1. rhombohedral ZnAl (R3̄m): r2SCAN shear modulus 29.0 GPa, Young's modulus 78.5 GPa, Poisson ratio 0.35, density 5.03 g/cm³, hydrostatic bulk modulus 89.8 GPa, universal anisotropy index 1.8
2. cubic AgZnCo₄Se₈ (F4̄3m): r2SCAN shear modulus 29.6 GPa, Young's modulus 80.3 GPa, Poisson ratio 0.36, density 6.57 g/cm³, hydrostatic bulk modulus 93.4 GPa, universal anisotropy index 0.00